Within r²SCAN, an ordered alloy with Mg on 1 of 8 In sites in InP in F-43m (neutral In7MgP8 cell of symmetry F-43m, in shear on (111) along [11-2], other stresses relaxed) is found to have a strain normal to the shear plane at 38.5% shear strain of -2.3 %, a strain normal to the shear plane at 40.2% shear strain of -2.4 % and a strain normal to the shear plane at 42% shear strain of -2.5 %.
an adsorbed Ti monomer on Mo(110) stretched biaxially by 1.5% was studied in r²SCAN+rVV10 (remark: this method missed its lab check on metal adatoms), where its E_ads (vs. isolated atom, negative = bound) equals -4.840 eV.
Within r²SCAN, the 13 non-hydroxyl O atoms (those within 4 Å of the defect) at interstitial H (charge -1; as a hydroxyl; nearest metals Zn at 2.5 Å, In at 2.5 Å, In at 2.7 Å, In at 2.8 Å and In at 3.0 Å) in amorphous oxide with a metal composition of In:Ga:Zn = 4:1:1 (remark: not checked against measurements; a learned potential made the glass; metals trap two of the electrons, and in HSE06 such forms are almost never as stable as charge +1; includes a lasting rearrangement of the glass; without the cell's charged background, about 0.2 eV higher per unit of positive charge) is found to have a mean initial-state chemical shift in O 1s binding energy with respect to the same sites in the defect-free host of 0.08 eV.
Ir(acac)(CO)₂ adsorbed on the Ir(100) surface (acac: acetylacetonate) was studied in detailed balance with unit sticking on r²SCAN+rVV10//rev-vdW-DF2 (remark: the same calculation in rev-vdW-DF2 missed its lab check on binding energies), where its log10(k_d/s⁻¹) for desorption at 200 °C equals -24.5, its log10(k_d/s⁻¹) for desorption at 300 °C equals -16.9 and its log10(k_d/s⁻¹) for desorption at 400 °C equals -11.6.
Within harmonic transition-state theory on RPBE//rev-vdW-DF2, the reaction Si2H6* → 2 SiH3* on Rh(211) precovered with 1.7 hfac per nm² (1.78 nm² cell, hfac: hexafluoroacetylacetonate) (remark: an adsorbed state may be short-lived; the layer has a lower arrangement that the search missed; the layer rearranges into a higher form than its reference, and a lower one may exist; the search may have missed a lower arrangement of the layer; the path may rise further; only an estimate, as no saddle converged) is found to have a lg(k_rev/s⁻¹) at 300 °C, site-normalised, unit coverages of -28.2.
Interstitial W in wurtzite GaN in P63mc (charge +1, spin 1/2, about Cs symmetry, nucleus: Ga with 2 N at 1.87 to 1.89 Å and 1 W at 2.34 Å, 2.34 Å from the atom with the most spin, mean of 2 alike) was studied in DD-PBE0 on HSE06 geometries, where its ⁶⁹Ga quadrupolar coupling constant C_Q equals 99.3 MHz and its atomic spin population (Voronoi partitioning) equals 0.045 electrons.
One impact of a neutral 50 eV Ar atom on α-cristobalite SiO₂(101) at 4.9 single silanols nm⁻² after addition of HCl (2.5 nm⁻²) (incident along the normal, on a line that passes 1.64 Å from O 0.3 Å below the top and 1.97 Å from H at the top, slab at 0 K) was studied in r²SCAN molecular dynamics (remark: not checked against measurements; a longer run might end differently; one trajectory, not a mean), where its z_top − z_Ar for the Ar that stays, relaxed, with z_top the host's highest atom equals 3.7 angstrom, its distance from the Ar that stays to the nearest O atom (after relaxing) equals 2.46 Å, its number of the slab's bonds left broken between the atoms that remain, after relaxing equals 4 and its bond formation count in the slab between the remaining atoms, after relaxing equals 5.
Within r²SCAN on HSE06 geometries, a nitrogen dopant on an oxygen site complexed with a nitrogen dopant on an oxygen site in hexagonal germanium dioxide (charge +1, spin 1/2, about C1 symmetry, nucleus: O with 2 Ge at 1.73 to 1.74 Å, 3.84 Å from the atom with the most spin) is found to have a C_Q(¹⁷O) of -7.52 MHz and an atomic spin population (Voronoi partitioning) of 0.018 electrons.
Within rev-vdW-DF2//r²SCAN+rVV10, the etch step (*Ge)2(*GeH)Si(OH) + H2O(g) → (*Ge)(*GeH)Si(OH)2 + *GeH (H2O breaking the Si-Ge back bond) on slab of Si₀.₅Ge₀.₅(100) with OH and H bonded to the Si and Ge atoms of each dimer, respectively, on alternating sides of the row (at the Si atom initially bonded to one O (1.66 Å) and three Ge (2.38, 2.39, 2.46 Å), 2.39 Å bond cleaved, 1.22 nm² surface cell) (remark: r2SCAN+rVV10 missed its lab check on barriers; one random arrangement of the alloy) is found to have an E_a (from the adsorbed state) of 1.40 eV, a relative TS energy (separated reactants = 0) of 0.80 eV and an activation energy of the reverse reaction of 1.18 eV.
Within HSE, a vacant O site near the interface of orthorhombic-phase HfO₂(100) on amorphous Al₂O₃ (in orthorhombic HfO₂, 0.1 Å from interface 2, at a mixed 1Al/2Hf coordinated site) (remark: one site in one model; includes a wider rearrangement of the stack; this method missed its lab check; includes rebonding) is found to have a ΔQ (0/-2) of 11.4 amu^½ Å.
An O atom (bonded to H and C, and to Pt of the surface) of intact adsorbed MeOH on clean Pt(111) (at a coverage of 0.94/nm²) was studied in PBEsol ΔSCF on r²SCAN+rVV10 geometries (remark: not checked against measurements), where its core-level O 1s binding-energy shift (relative to O bonded to H and C in gaseous MeOH, after adding the adsorbate-free surface's work function) equals -0.81 eV.
SiH₃SiH₂SiH₂ on Si-terminated CoSi₂(111) with a preadsorbed CO density of 3.6 × 10¹⁴ cm⁻² (surface cell area 1.12 nm²) was studied in rev-vdW-DF2 (remark: this method missed its lab check on clean surfaces), where its energy of formation from SiH₄(g) and H₂(g) equals -0.78 eV.